Calculated properties

Compound & Symmetry & Case & experiment & Functional & Remark & Result \\
\hline
RuNiAl$_2$ & P4/mmm, No. 123 & - & - & PBEsol & without LO-TO splitting & highest zone-center phonon 392 cm-1 \\
VCd$_3$ & Pm$\bar{3}$m, No. 221 & -1.5% [110] uniaxial strain & - & SCAN & not the ground state & calculated band gap 0.00 eV \\
Ru$_2$Ge & P6$_3$/mmc, No. 194 & - & - & PBEsol & - & density of states within about 0.2 eV of the Fermi level 1.349 states/eV per atom; spin polarisation near the Fermi level -33.82 %; largest spin moment on one atom 0.619 μB \\
Sr$_3$Mg$_2$Ag$_2$Bi$_4$ & P$\bar{3}$m1, No. 164 & - & - & PET-MAD-S 1.6 (machine-learned potential) & without LO-TO splitting & highest zone-center phonon 229 cm-1 \\
ordered Mg$_{0.2}$Hg$_{0.8}$S$_{0.4}$Se$_{0.6}$ & R3m, No. 160 & -0.75% (0001) biaxial strain & - & BEEF-vdW & - & calculated band gap 0.00 eV \\
ordered In$_{0.5}$Ga$_{0.5}$P$_{0.5}$As$_{0.5}$ & Cm, No. 8 & +2% [001] uniaxial strain & - & MACE-MPA-0 (machine-learned potential) & - & volume 25.4 Å³/atom \\
In$_2$S$_3$ & Cc, No. 9 & -4.5% [010] uniaxial strain & unstrained In2S3 (I41/amd): density = 4.63 g/cm³ & HSE06 & - & lattice constant a 12.51 Å; lattice constant b 6.693 Å; lattice constant c 7.483 Å; density 4.065 g/cm³; mean distance to the nearest neighbour 2.451 Å; shortest distance from S to its first shell of neighbours 2.435 Å \\
Zr$_8$Ru$_3$Zn & P4/mmm, No. 123 & - & - & PBEsol & - & bulk modulus 137 GPa \\